PET-OMAD-S (machine-learned potential) gives Pd2AgSn2 (space group P-3m1) a B0 of 104 GPa.